Computed values

In5AlN6 (Cmmm) by r²SCAN+D3(BJ)-ATM => calculated smallest direct gap 1.690 eV
orthorhombic Nb4Mo3Pt (No. 47) by DFT-HSE06 => lowest optical phonon at the zone centre (negative if imaginary) 98.53 cm⁻¹
monoclinic NaIn2GaBr4 (No. 10) by DFT-r2SCAN => volume 32.4 Å³ per atom
monoclinic BaRuCdH6 (No. 8) by rev-vdW-DF2 => mean electron effective mass 1.03 electron masses